formula  case  theory  remark  result
O vacancy near the amorphous Al2O3/amorphous InGa3Zn2O8 interface  2.3 Å into the amorphous InGa3Zn2O8 from interface 2, total charge +1, reaction: H in the O vacancy → the vacancy + H on a nearby anion  HSE06  one path at one site in one model; not checked against measurements  forward barrier height 1.30 eV
silicon dangling bond with two Si neighbors and one O neighbor, near the interface between Si(001) and SiO2  1.2 Å into the Si from interface 1, total charge 0, reaction: Si-H + H2O → Si-OH + H2  r²SCAN+rVV10  one path at one site in one model; not checked against measurements  forward barrier height 1.29 eV
a regular O atom near the interface of amorphous SiO2 on amorphous InGaZnO4  0.1 Å into the amorphous SiO2 from interface 2, total charge +1, reaction: O-H → H on another O, sought towards the channel's middle  HSE06  one path at one site in one model; not checked against measurements  forward barrier height 0.81 eV; barrier height for the reverse reaction 1.29 eV; reaction energy -0.48 eV
host O atom near the interface of a-HfO2 on a-In3GaZn2O8  2.8 Å into the amorphous In3GaZn2O8 from interface 2, total charge +1, reaction: O-H → H on another O, sought towards the channel's middle  HISS  one path at one site in one model; not checked against measurements  forward barrier height 0.08 eV
dangling bond on an N atom bonded to two Si and one Ga, near Si3N4/polar-GaN interfaces  1.4 Å into the amorphous Si3N4 from interface 1, the Ga face, (0001), of GaN against Si3N4, total charge 0, reaction: N• + H2 → N-H + H  RPBE  one path at one site in one model; not checked against measurements  forward barrier height 0.60 eV; barrier height for the reverse reaction 0.28 eV; reaction energy 0.32 eV
host O atom near the interface of a-Al2O3 on a-InGaZn4O7  0.7 Å into the amorphous Al2O3 from interface 1, total charge +1, reaction: O-H → H on another O, sought towards the channel's middle  r2SCAN  one path at one site in one model; not checked against measurements  forward barrier height 0.03 eV; barrier height for the reverse reaction 0.35 eV; reaction energy -0.32 eV
a regular Si-O bond near the interface of SiO2 on the polar faces of 4H-SiC  1.7 Å into the amorphous SiO2 from interface 1, the Si face, (0001), of 4H-SiC against SiO2, total charge 0, reaction: Si-O + H2 → Si-H + H-O  HISS  one path at one site in one model; not checked against measurements  forward barrier height 3.24 eV; barrier height for the reverse reaction 1.35 eV; reaction energy 1.89 eV
ordinary Hf–O bond in the vicinity of the interface of amorphous HfO2 on amorphous InGa3Zn2O8  3.0 Å into the amorphous HfO2 from interface 1, total charge 0, reaction: among the atoms of Hf-O + HF, a step that breaks O-Hf, O-H, O-Hf, O-Hf, Hf-O, Hf-O and Hf-F and forms Zn-O, O-Hf, O-Hf, O-Hf, O-Hf, O-Hf, O-H, Hf-F, Hf-O, Hf-F and Hf-O  r²SCAN+rVV10  one path at one site in one model; a more direct path may be much lower; may include a change elsewhere in the stack; more than one step, with one saddle converged; not checked against measurements  forward barrier height 1.08 eV; barrier height for the reverse reaction 1.05 eV
germanium dangling bond with two Ge neighbors and one O neighbor, near the interface between Ge(001) and GeO2  0.9 Å into the Ge from interface 1, total charge 0, reaction: Ge• + H2O → Ge-OH + H  HSE06  one path at one site in one model; the released atom ends up bonded, not free; an end point may not be fully relaxed; more than one step, with one saddle converged; the path dips below its start; not checked against measurements  forward barrier height 1.66 eV
SiO2 on Si0.75Ge0.25(001) strained to the silicon lattice  Si dangling bond (backed by two Si and one Ge, a centre of the Pb family) near the interface, 0.9 Å into the Si0.75Ge0.25 from interface 1, total charge 0, reaction: Si-H + HF → Si-F + H2  r2SCAN  one path at one site in one model; not checked against measurements  forward barrier height 1.52 eV
a regular Hf-O bond near the interface of amorphous HfO2 on amorphous SiO2  2.1 Å into the amorphous HfO2 from interface 1, total charge 0, reaction: among the atoms of Hf-O + H2O, a step that breaks Hf-O, Hf-O, Hf-O and O-H and forms Hf-O, Hf-O, Hf-O, Hf-O, Hf-O and O-H  HSE06  one path at one site in one model; a more direct path may be much lower; not checked against measurements  forward barrier height 2.34 eV; barrier height for the reverse reaction 0.83 eV
N dangling bond (backed by two Si) near the interface of Si3N4 on the polar faces of Al0.25Ga0.75N  1.8 Å into the amorphous Si3N4 from interface 2, the N face, (000-1), of Al0.25Ga0.75N against Si3N4, total charge 0, reaction: among the atoms of N• + H2, a step that breaks N-H and N-H and forms N-Si, N-H and Si-H  r2SCAN  one path at one site in one model; a more direct path may be much lower; not checked against measurements  forward barrier height 2.13 eV
ordinary Ga–O bond in the vicinity of the interface of amorphous Al2O3 on amorphous In3GaZn2O8  0.4 Å into the amorphous Al2O3 from interface 1, total charge 0, reaction: Ga-O + NH3 → Ga-NH2 + H-O  r2SCAN  one path at one site in one model; a doubtful saddle; no saddle lies above both ends; not checked against measurements  forward barrier height 1.50 eV
a Si dangling bond (backed by two N and one O) near the interface of Si4O5N2 on Si(001)  1.9 Å into the amorphous Si4O5N2 from interface 1, total charge 0, reaction: Si-H + H2O → Si-OH + H2  r2SCAN  one path at one site in one model; not checked against measurements  forward barrier height 1.83 eV; barrier height for the reverse reaction 2.43 eV; reaction energy -0.60 eV
O vacancy near the amorphous Al2O3/amorphous InGaZnO4 interface  2.4 Å into the amorphous InGaZnO4 from interface 1, total charge 0, reaction: the O vacancy + H2 → 2 H on its cations  r2SCAN  one path at one site in one model; the H2 is bound to the site; may include a change elsewhere in the stack; the start is hardly a minimum; the reactants have a lower arrangement; not checked against measurements  forward barrier height 0.00 eV; reaction energy -1.50 eV
Si dangling bond with two N and one O back bonds near the Si(001)/Si2N2O interface  3.5 Å into the amorphous Si2N2O from interface 1, total charge 0, reaction: Si• + H2 → Si-H + H  HISS  one path at one site in one model; not checked against measurements  forward barrier height 0.24 eV; barrier height for the reverse reaction 0.15 eV; reaction energy 0.09 eV
regular As-As bond near the Al2O3/As-terminated GaAs(001) interface  1.0 Å into the GaAs from interface 1, the upper As-terminated (001) face of GaAs against Al2O3, total charge 0, reaction: As-As + H2O → As-OH + H-As  r²SCAN+rVV10  one path at one site in one model; an end point may not be fully relaxed; more than one step, with one saddle converged; not checked against measurements  forward barrier height 1.63 eV; barrier height for the reverse reaction 0.37 eV
Ge•(Si₂Ge) dangling bond near the relaxed Si0.5Ge0.5(001)/SiO2 boundary  0.9 Å into the Si0.5Ge0.5 from interface 1, total charge 0, reaction: Ge• + H2O → Ge-OH + H  HSE06  one path at one site in one model; the released atom ends up bonded, not free; not checked against measurements  forward barrier height 1.04 eV
HfO2/SiO2 stack on Si(110)  Si dangling bond (backed by three Si, a centre of the Pb family) near the interface, 0.7 Å into the Si from interface 1, the upper (110) face of Si against SiO2, total charge 0, reaction: Si• + H2 → Si-H + H  LC-ωPBE  one path at one site in one model; an end point may not be fully relaxed; the same calculation in HSE06 missed its lab check  forward barrier height 0.91 eV; barrier height for the reverse reaction 0.11 eV; reaction energy 0.79 eV
host O atom near the interface of a-HfO2 on a-In2O3  0.3 Å into the amorphous In2O3 from interface 2, total charge +1, reaction: O-H → H on another O, sought towards the channel's middle  HISS  one path at one site in one model; not checked against measurements  forward barrier height 0.51 eV; barrier height for the reverse reaction 0.70 eV; reaction energy -0.19 eV
ordinary Zn–O bond in the vicinity of the interface of amorphous HfO2 on amorphous InGaZn4O7  0.2 Å into the amorphous HfO2 from interface 1, total charge 0, reaction: Zn-O + H2 → Zn-H + H-O  r2SCAN  one path at one site in one model; an end point may not be fully relaxed; the reactants have a lower arrangement; not checked against measurements  forward barrier height 0.19 eV; reaction energy -0.79 eV
an S vacancy near the interface of amorphous Al2O3 on monolayer MoS2  1.5 Å into the monolayer MoS2 from interface 1, total charge +1, reaction: H in the S vacancy → the vacancy + H on a nearby anion  HISS  one path at one site in one model; an end point may not be fully relaxed; not checked against measurements  forward barrier height 1.88 eV
Hf3≡O• dangling bond near the a-HfO2/1L WS2 interface  1.4 Å into the amorphous HfO2 from interface 2, total charge 0, reaction: O-H + H′2 → O-H′ + HH′  HISS  one path at one site in one model; not checked against measurements  forward barrier height 1.12 eV; barrier height for the reverse reaction 1.12 eV; reaction energy 0.00 eV